* WCaSr2O6 [#87]: r2SCAN in-plane (ab) electron effective mass 1.4 mₑ, electron effective mass along the c axis 0.69 mₑ
* Hg2Rb3Cl2F5 [#139]: r2SCAN in-plane (ab) electron effective mass 0.53 mₑ, electron effective mass along the c axis 0.48 mₑ